Simulation summary

Q: What does GGA-PBEsol give for the band of the bend of CH bonded to two C and Ru (the 2nd highest in wavenumber of 5 such; one mode per cell) at the reacting site before the step O-Ru(C5H5)* + HCOOH → O-Ru(O2CH)* + CpH (earlier: RuCp2 binds at O-H and loses Cp as CpH) on hydroxylated (101) face of α-cristobalite SiO2 with 4.9 OH nm⁻² present as single silanols (computational cell 1.6 nm² in area) (remark: such values missed their lab check in r2SCAN+rVV10)?
A: The wave number (harmonic) is 1213 1/cm.

Q: What does ωB97M-V/SMD//B3LYP-D4 give for the aqueous cleavage of the Si-C bond of Si(OH)2-CH2 in the ring Si(OH)2CH2(SiH2CH2) (a cluster model of SiC or SiCO) by HF2⁻ (3 extra explicit H2O, [etchant] = 1 M, associative pathway) (remark: this method missed its lab check)?
A: The electronic energy ΔE of the prereaction complex referenced to the free reactants is -44.7 kJ/mol, the electronic energy ΔE of the first TS (formation of the silicon-fluorine bond) with the isolated reactants as zero is -11.5 kJ/mol, the relative electronic energy of the adduct intermediate (separated reactants set to zero) is -20.7 kJ/mol, the TS2 electronic energy referenced to the free reactants (Si-C bond-breaking step involving 2 H transfers) is 5.5 kJ/mol and the E_elec(PC) rel. to isolated reactants is -232.2 kJ/mol.

Q: What does RPBE//r²SCAN+rVV10 give for the etch step (*Ge)3Ge(CH3) + H2O(g) → (*Ge)2Ge(CH3)(OH) + *GeH (H2O breaking the Ge-Ge back bond) on Ge(111) with a monolayer of H (one on each outermost Ge atom) (simulation box with 1.25 nm² in-plane area) (remark: r2SCAN+rVV10 missed its lab check on barriers)?
A: The activation energy E_a with respect to the adsorbed reactant state is 2.44 eV, the saddle-point energy relative to the separated-reactant asymptote is 2.48 eV, the activation energy of the reverse reaction is 0.99 eV and the largest energy rise from any state to a later one on the reaction profile (overall barrier) is 2.48 eV.

Q: What does r2SCAN meta-GGA give for a substitutional tin impurity at the gallium site adjacent to a substitutional silicon impurity at the arsenic site (Sn_Ga–Si_As) in ZB gallium(III) arsenide (charge 0, C3v symmetry, local vibrational mode: the 2nd highest of 2, mainly a stretch of Sn-Si)?
A: The fractional contribution of the defect's silicon atom to the kinetic energy of the mode is 0.83, the squared amplitude of the normalized mass-weighted eigenvector on a Sn atom 2.53 Å from the defect Si is 0.10, the squared amplitude of the normalized mass-weighted eigenvector on a Ga atom 2.37 Å from the defect Si is 0.02 and the angle of the mode eigenvector to a ⟨111⟩ axis at the defect's silicon atom is 0 deg.

Q: What does ωB97M-V//r²SCAN+rVV10 give for a neutral Al atom on In's site in clean InAs(111)B-(2×2) surface (slab model with a 1.92 nm² lateral cell) (remark: r2SCAN+rVV10 missed its lab check)?
A: The segregation energy, 6th atomic layer → 2nd atomic layer (negative = favourable) is -0.10 eV and the segregation energy to the 4th atomic layer from the 6th (negative = energetically favored) is 0.09 eV.

Task: estimate the r²SCAN on r²SCAN+rVV10 geometries result for a surface N atom (bonded to 3 Ga, and to Ga of the adsorbate; 1.7 Å below the adsorbate-free surface's top heavy atom) beside the adsorbed product of the step N-GaMe2* + NH3 → N-GaMe(NH2)* + CH4 (earlier: GaMe3 binds at N-H and loses Me as CH4) on NH2/H-terminated GaN(10-10) (one NH2 on each top-layer Ga, one H on each top-layer N) (adsorbed at a surface density of 1.01 × 10¹⁴ per cm²) (remark: the product may have lower forms).
Answer: ground-state Bader charge of N -1.61 e and q_Bader(N) with the core hole (hole charge included) -1.35 e

Task: estimate the rev-vdW-DF2 on r²SCAN+rVV10 geometries result for the reaction As-As + H2 → As-H + H-As of one molecule with one As-As bond in vitreous As2Se3 (at one 2.51 Å bond picked for a low transition state and as typical, with the attacked As bonded to 1 Se and 2 As, and the leaving As to 2 Se and 1 As at angles of 89° and 107° to the bond) (remark: barely checked against measurements; a learned potential made the glass; other bonds change too; probably about 0.2 eV too low, to judge by coupled cluster on molecules).
Answer: energy of the transition state with respect to the separated reactants (free molecule and glass) 1.80 eV and E_act with respect to the molecule's most favorable state next to the bond 1.70 eV

Task: estimate the r2SCAN meta-GGA result for a Ga atom (neighbours O at 1.81, 1.84 and 1.86 Å; nearest metal Ga at 2.73 Å; 1.86 Å from the defect) with the most spin in its sphere at an O vacancy with one H 2.2 Å away (charge 0; as H on metal; the missing O was bonded to 2 Ga and 1 Zn; the metals nearest to the vacant site are Ga at 1.8 Å, Ga at 2.0 Å, Zn at 2.4 Å, Ga at 3.1 Å and Ga at 3.1 Å) in amorphous gallium zinc oxide with an atomic Ga:Zn ratio of 5:1 (remark: not checked against measurements; a learned potential made the glass; this method's Ga and In couplings were 30 to 70% too small in two measured radicals; the isotropic part lacks core polarization; this form is never the stable one in HSE06).
Answer: isotropic hyperfine parameter for ⁶⁹Ga 959 MHz, smallest-magnitude principal value of the ⁶⁹Ga hyperfine tensor 894 MHz, ⁶⁹Ga hyperfine tensor eigenvalue of second-largest magnitude 899 MHz and ⁶⁹Ga hyperfine principal value (largest in magnitude) 1084 MHz

Task: estimate the ωB97M-V/SMD//B3LYP-D4 result for the aqueous cleavage of the Si-C bond of Si(OH)3-CH3 (a cluster model of a low-k organosilicate) by acid hydrolysis with H3O⁺ (4 further explicit waters, etchant at 1 mol/L, dissociative path) (remark: this method missed its lab check; a structure keeps a stray imaginary mode; probably too high, as the hydronium must stay beside the bond).
Answer: free energy of activation ΔG_act (25 °C, max. rise from reactants or any prior minimum) 167.6 kJ/mol, log10 of the per-bond transition state theory rate in s⁻¹ at 25 °C in 1 M etchant -16.6 and log_10 of the second-order transition-state theory rate constant per bond in M⁻¹ s⁻¹ (25 °C, dilute limit) -16.6

Q: What does PBEsol ΔSCF on r²SCAN+rVV10 geometries give for a surface Cu atom (bonded to 9 Cu, and to Mo of the adsorbate; 0.1 Å below the adsorbate-free surface's top heavy atom; Cu-Cu 2.45 to 2.58 Å, Cu-adsorbate Mo 3.07 Å) beside the adsorbed product of the step MoO2Cl2 → MoOCl2* + O* on bare Cu(111) (coverage 1.14 per nm²) (remark: its lab check passed, but had no case like this; not fully relaxed in its magnetic state; the product may have lower forms)?
A: The Cu 2p3/2 core-level binding energy (CLBE, Fermi-level reference, aligned to one measured peak) is 932.68 eV and the ΔBE(Cu 2p3/2) vs. the substrate peak is -0.13 eV.

Task: estimate the r²SCAN on r²SCAN+rVV10 geometries result for the adsorbed product of the step O-H* + O-AlMe(OiPr)* → (O)2Al(OiPr)* + CH4 (earlier: AlMe2(OiPr) monomer binds at O-H and loses Me as CH4) on hydroxylated α-Al2O3(0001), with 15.3 bridging OH per nm² (coverage 0.73 per nm²) (remark: the product may have lower forms).
Answer: adsorbate-induced vacuum level shift relative to the adsorbate-free surface 0.58 eV

Task: estimate the r2SCAN meta-GGA result for C on B's site next to interstitial H in BN (space group F-43m) (charge -2, C1 but nearly Cs symmetry, atom: the defect's H, with 1 C as neighbours).
Answer: single-atom spring constant k_max along the stiffest direction with all other atoms clamped 43.0 eV/Å², second-largest eigenvalue of the single-atom Hessian (all other atoms frozen) 9.18 eV/Å², self-force constant along the softest principal axis with the rest of the lattice frozen 6.96 eV/Å² and decrease in harmonic zero-point energy on replacing hydrogen with deuterium 113 meV

Q: What does PBEsol + Landauer transport give for W impurity at the fcc Rh Σ9 (221)[1-10] symmetric tilt GB (Rh-site substitution, solute areal density 4.62 nm⁻²) (remark: the same calculation in r2SCAN missed its lab check on pure metals' clean boundaries; may not be converged)?
A: The solute-induced increase in specific grain boundary resistance is 0.214 fΩ m², the RA product is 0.622 fΩ m², the mean electron reflectivity is 58.2 % and the ballistic Landauer conductance per unit area is 0.9367 ×10¹⁵ S/m².

Q: What does r²SCAN ΔSCF give for an O atom (of a hydroxyl; neighbours Zn at 1.99 Å (which has 4 O), Zn at 2.01 Å (4 O), Zn at 2.03 Å (5 O); H at 0.985 Å; 0.99 Å from the defect) at interstitial H (charge +1; as a hydroxyl; nearest metals Zn at 2.4 Å, Zn at 2.4 Å, Zn at 2.4 Å, Ga at 2.6 Å and Zn at 2.8 Å) in amorphous gallium zinc oxide with an atomic Ga:Zn ratio of 1:2 (remark: a learned potential made the glass; includes a lasting rearrangement of the glass; without the cell's charged background, about 0.2 eV higher per unit of positive charge)?
A: The O 1s core-level shift (CLS) from the mean O binding energy in the pristine film is 0.80 eV.

Q: What does HSE06 on r²SCAN geometries give for an O atom (bonded to 3 In and 1 Zn at 2.01 to 2.28 Å) in amorphous In-Zn oxide (In:Zn = 1:1) (defect-free, quenched sample 7) (remark: such values missed their lab check; a learned potential made the glass; the sign means little, as η is near 1)?
A: The ¹⁷O quadrupole coupling C_Q (eQV_zz/h) is -2.24 MHz.

Q: What does HSE06 hybrid DFT give for a Si vacancy decorated with 2 H atoms near the interface of SiO2 on Si-strained Si0.75Ge0.25(001) (0.9 Å deep in Si0.75Ge0.25, measured from interface 1) (remark: one site in one model)?
A: The total spin magnetic moment (q = +1) is 1 Bohr magnetons and the peak single-atom spin from Hirshfeld population analysis, on Si, in the +1 charge state is 0.49 Bohr magnetons.